Compound; Space group; Case; Theory; Remark; Result; expt.
Au6Ca2Sb; -; (10-10) thin film, about 11 Å thick (on the ordered crystal's own axes), with Cu for the outermost Au; HSE12s; -; calculated band gap E_g 0.00 eV; -
CoSrAsO6; P312, trigonal; (11-20) face, 9.7 Å film; GAM; -; E_vac − E_VBM 6.47 eV; -
tetragonal BaO2; I4/mmm; (100) surface, 9.4 Å film; PET-OMat-S (machine-learned potential); -; surface energy σ 0.89 J/m2; -
CoCuAl; P21/m; neutral Cu-on-Co antisite, 24-atom cell, from the pure elements; GGA-PBEsol; -; ΔE_f -0.07 eV; -
ZnLaPS; R-3m, rhombohedral; (11-20) face, 10.8 Å film; HISS; -; calculated direct band gap 2.219 eV; -
ZrLaTe3; C2/m, monoclinic; -; r²SCAN; -; shortest interatomic distance d_min 2.900 angstrom; -
B2 PdCu; Pm-3m; Zr substituting for Pd, 1 in 16; GGA-PBEsol; -; mean density of states in a window of roughly ±0.4 eV centred on E_F 0.489 states/eV per atom; -
Bi2InCu2Se2O4; I4/mmm, tetragonal; Ge at the In position (Ge_In), 1 in 4; r2SCAN+rVV10; -; mean density of states in a window of roughly ±0.4 eV centred on E_F 0.213 states/eV per atom; -
PtRu; R-3m, rhombohedral; -; PET-OMat-S (machine-learned potential); -; formation enthalpy 0.08 eV atom⁻¹; -
TlSr2NaCl6; R3, rhombohedral; Ag at the Sr position (Ag_Sr) (site 2 of 2), 1 in 8; GGA-PBEsol; -; "calculated largest gap near E_F 4.079 eV; calculated energy separation between the highest filled and lowest empty states 0.000 eV"; -
Bi2ZrHf3As2; P3m1, trigonal; P at the As position (P_As) (next to 6 Hf), 1 in 8; r2SCAN+SOC; -; mean density of states in a window of roughly ±0.4 eV centred on E_F 0.287 states/eV per atom; -
CuSc2S; Cmcm, orthorhombic; (001) face, 11.2 Å film; HSEsol; -; electron work function 3.22 eV; -
Al2Ga2InN5; I4mm, tetragonal; (110) face, 4.3 Å film; HSE06; -; calculated direct band gap 2.164 eV; -
In2Mg2Sr2Ba; R-3m, rhombohedral; (11-20) face, 10.4 Å film; r²SCAN; -; surface energy σ 0.65 J/m2; -
AlInB2P4; Pmm2, orthorhombic; neutral antisite In on the Al sublattice (In_Al), 32-atom cell; GGA-PBEsol; -; "calculated largest gap near E_F 0.326 eV; calculated energy separation between the highest filled and lowest empty states 0.326 eV"; -
AlIn2N3; I-4m2, tetragonal; (100) face, 10.1 Å film; r²SCAN; -; surface energy σ 1.73 J/m2; -
Na4InBr5; -; (100) film, about 14 Å thick ({310} on the underlying cubic axes), with K for the outermost Na; optB88-vdW; -; E_vac − E_VBM 3.84 eV; -
Pb3S2Se; Immm, orthorhombic; (100) face, 6.3 Å film; GGA-PBEsol; -; surface energy σ 0.63 J/m2; -
SnMnSe4; C2/m, monoclinic; -; r²SCAN; -; "mean density of states in a window of roughly ±0.2 eV centred on E_F 0.146 states/eV per atom; spin polarization near the Fermi level 35.75 %; largest local magnetic moment (spin contribution) 3.420 μB"; -
SnMgO2; Pmm2, orthorhombic; 2D slab, 1 layer; rVV10; doubtful; E_vac − E_VBM 4.80 eV; -
AuAgPd4Cr2; I4/mmm, tetragonal; -; r2SCAN+SOC; -; total magnetic moment per atom 0.93 μB/atom; -
Ca2SCl2; R-3m, rhombohedral; 2D slab, 3 layers; r2SCAN+D4; -; electron affinity χ 3.18 eV; -
Al3Ga4MgBa2; C222, orthorhombic; In at the Ga position (In_Ga) (site 3 of 3), 1 in 12; r2SCAN+rVV10+SOC; -; mean density of states in a window of roughly ±0.4 eV centred on E_F 0.293 states/eV per atom; -
W2RuIr4Cu; P3m1; -; GGA-PBEsol; without LO-TO splitting; ω_max(Γ) 235 cm^-1; -
RuHf2Ge2; P4/mbm, tetragonal; neutral antisite Hf on the Ru sublattice (Hf_Ru), 30-atom cell; r2SCAN+SOC; -; mean density of states in a window of roughly ±0.4 eV centred on E_F 0.438 states/eV per atom; -
MnCo3Ru2; Amm2; -; SevenNet-l3i5 (machine-learned potential); -; "arithmetic mean of the Voigt and Reuss shear moduli 80.23 GPa; E_VRH 209.1 GPa; highest Gamma-point phonon wavenumber of the calculated cell 298.9 cm^-1; E_mix (ref. MnRu5 and MnCo5, both Amm2) 94.84 meV atom⁻¹; Hill-averaged Poisson ratio 0.303; v_L (polycrystal) 5.293 km/s"; -
BiFe2Ba3O9; P-3m1, trigonal; neutral Ba-site vacancy (V_Ba) (site 1 of 2), 30-atom cell, from the pure elements; r²SCAN; -; ΔE_f 9.39 eV; -
USeTe; Pnma, orthorhombic; (110) face, 5.5 Å film; GGA-PBEsol; -; calculated band gap E_g 0.00 eV; -
In5ZnCa; P4/mmm, tetragonal; Hg at the Zn position (Hg_Zn), 1 in 4; WC; doubtful: it includes the strain energy of another functional's geometry; substitution energy -0.21 eV; -
NbTa2VC4; R3m, rhombohedral; (11-20) face, 7.7 Å film; HSE06; -; electron work function 3.94 eV; -
NiPdCo4; P-6m2, hexagonal; -; GGA-PBEsol; -; "elastic modulus C13 133.3 GPa; elastic modulus C33 412.8 GPa; elastic modulus C44 87.84 GPa; largest local magnetic moment (spin contribution) 1.775 μB; Hill-averaged Poisson ratio 0.296; v_L (polycrystal) 6.162 km/s"; -
YB6; Pm-3m; (110) surface, 5.8 Å film; HSE06; -; electron work function 5.20 eV; YB6 (Pm-3m): work function = 2.22 eV (Richardson work function, thermionic emission)